First-principles data

DFT (r2SCAN) predicts that NaSr2GaP3 in C2/m has a CBM effective mass of 0.55 m₀.

DFT (r2SCAN) gives Ca2ScNbO6 in P21/c a CBM effective mass of 1.10 m₀.

DFT (r2SCAN) gives BaSi6ON8 in Imm2 a CBM effective mass of 1.00 m₀.

r2SCAN+rVV10 gives C18H6Br2N2O2 in P21/c a CBM effective mass of 4.40 m₀.

r2SCAN+rVV10 gives Ag3As11 in Cm a CBM effective mass of 0.22 m₀.

r2SCAN+rVV10 predicts that C12H12N6O4 in P-1 has a CBM effective mass of 2.10 m₀.

DFT (r2SCAN) predicts that BaCdP2O7 in P-1 has a CBM effective mass of 0.56 m₀.

DFT (r2SCAN) gives Ho(SeO3)Cl in Pnma a CBM effective mass of 3.80 m₀.